Simulation summary

[r2SCAN+U] Ag2NiMnO4 in P2/m: vibrational free energy F_vib at T = 50 K = 62 meV per atom, vibrational free energy F_vib at T = 100 K = 60 meV per atom, vibrational free energy F_vib at T = 200 K = 50 meV per atom, vibrational free energy F_vib at T = 298 K = 32 meV per atom, vibrational free energy F_vib at T = 600 K = -60 meV per atom, vibrational free energy F_vib at T = 1000 K = -238 meV per atom